DFT results

r²SCAN+rVV10 predicts that dinitrogen monoxide (space group Pnma) has a distance to the next valence band of 0.00 eV.

r2SCAN predicts that La2Pt3Zn4In (space group P-4m2) has an electrons per atom (filled shells, La 5d) of 2.3, a band centre from the Fermi level (filled shells, La 5d) of -2.69 eV, an electrons per atom (filled shells, La 4f) of 0.2, a band centre from the Fermi level (filled shells, La 4f) of -2.00 eV, an electrons per atom (filled shells, Pt 5d) of 9.2 and a band centre from the Fermi level (filled shells, Pt 5d) of -3.32 eV.

r2SCAN gives Pt5Zn (space group Cmmm) a mean Bader charge (Pt) of -0.16 e and a mean Bader charge (Zn) of 0.82 e.

r2SCAN predicts that BaSrPt2Ga4 (space group Amm2) has an elastic constant (C11) of 98.0 GPa, an elastic constant (C12) of 65.1 GPa, an elastic constant (C13) of 41.3 GPa, an elastic constant (C22) of 132 GPa, an elastic constant (C23) of 36.6 GPa and an elastic constant (C33) of 79.4 GPa.

r2SCAN predicts that NbVMo (space group I4mm) has a quadrupole coupling size (V) of 0.577 MHz, a highest NQR line (V) of 0.124 MHz, a field gradient Vzz (Mo) of 0.88 ×10²¹ V/m², a field gradient's asymmetry (Mo) of 0.00, a quadrupole coupling size (Mo) of 0.470 MHz and a highest NQR line (Mo) of 0.141 MHz.

r2SCAN predicts that Ti4SnC2As (space group P-6m2) has a mean interband ε2 from 800 to 2500 nm of 34.

r²SCAN+rVV10 predicts that C11H16N2O6Zn (space group P1) has a mean Bader basin volume (N) of 12.4 Å³, a mean Bader basin volume (H) of 4.8 Å³, a mean Bader basin volume (Zn) of 10.4 Å³, a mean Bader basin volume (C) of 8.3 Å³ and a mean Bader basin volume (O) of 16.8 Å³.

r²SCAN+rVV10 predicts that K3La2HoTe6 (space group C2/m) has an electrons per atom (filled shells, K 3p) of 6.0, a band centre from the valence band top (filled shells, K 3p) of -13.51 eV, an electrons per atom (filled shells, La 5d) of 1.8, an electrons per atom (filled shells, La 4f) of 0.2, a band centre from the valence band top (filled shells, La 4f) of -0.80 eV and an electrons per atom (filled shells, Ho 5d) of 1.8.

r2SCAN predicts that LiCaGdSe3 (space group C2/m) has a mean electron effective mass of 0.43 electron masses.

r2SCAN predicts that CaBiPuO6 (space group P-31c) has a hole mass (in the ab plane) of 3.5 m_e and a hole mass (along c) of 9.1 m_e.

r²SCAN+rVV10 predicts that MgGeS3 (space group P21/c) has an elastic constant (C11) of 22.4 GPa, an elastic constant (C12) of 12.8 GPa, an elastic constant (C13) of 11.8 GPa, an elastic constant (C22) of 17.9 GPa, an elastic constant (C23) of 7.2 GPa and an elastic constant (C33) of 107 GPa.

r²SCAN+rVV10 gives USbSe4 (space group C2/m) a mean Bader basin volume (U) of 19.9 Å³, a mean Bader basin volume (Sb) of 22.2 Å³ and a mean Bader basin volume (Se) of 33.5 Å³.

r²SCAN+rVV10 gives C18H30N4O8S2 (space group P-1) a nearest neighbours (O–S) of 1.52 Å.

r2SCAN predicts that Ca2CuZn (space group P4/mmm) has an interband ε2 (0.5 eV) of 27, an interband ε2 (0.75 eV) of 13, an interband ε2 (1 eV) of 5.8, an interband ε2 (1.25 eV) of 2.1, an interband ε2 (1.5 eV) of 2.2 and an interband ε2 (2 eV) of 5.6.

r2SCAN gives Sr2IrPdN (space group P4/mmm) an interband ε2 (0.5 eV) of 26, an interband ε2 (0.75 eV) of 24, an interband ε2 (1 eV) of 22, an interband ε2 (1.25 eV) of 16, an interband ε2 (1.5 eV) of 11 and an interband ε2 (2 eV) of 9.9.

r2SCAN predicts that YZrMn17 (space group P1) has a largest spin moment within a sphere of 3.77 μB.

r2SCAN predicts that Li4Nd3Ge4 (space group Immm) has a permittivity at 633 nm (ε1) of 6.3 and a permittivity at 633 nm (ε2) of 16.

r2SCAN predicts that Sr4SbSe2Cl (space group I4/mmm) has a r2SCAN gap without the coupling of 1.36 eV.

r²SCAN+U predicts that Mn3Cr3Nb2O16 (space group P1) has an elastic constant (C11) of 261 GPa, an elastic constant (C12) of 81.7 GPa, an elastic constant (C13) of 81.7 GPa, an elastic constant (C22) of 251 GPa, an elastic constant (C23) of 79.5 GPa and an elastic constant (C33) of 197 GPa.

r2SCAN gives Sc2TiCu (space group P4/mmm) a Neel temperature of 426 K, a mean field temperature of 616 K, a Curie Weiss temperature of -356 K and a magnon bandwidth of 182 meV.

r²SCAN+rVV10 predicts that Tl5BiSe4 (space group C2/m) has a formation energy of -0.44 eV per atom.

r²SCAN shifted to the HSE06 gap predicts that Ba2Ga6O11 (space group Pnnm) has an onset of direct absorption at 1 per μm of 5.00 eV, a calculated onset above band gap of 0.46 eV, an onset of direct absorption at 10 per μm of 5.60 eV, a direct absorption at 589 nm of 0.00 per μm and an efficiency of an ideal solar cell 0.5 μm thick by direct absorption of 0.0 %.

r2SCAN gives NiIr2Zn8 (space group Immm) a resistivity times mean free path along worst axis of 32.4 ×10⁻¹⁶ Ω m².

r2SCAN gives Zr4Os2N (space group Fd-3m) a formation energy of -0.92 eV per atom.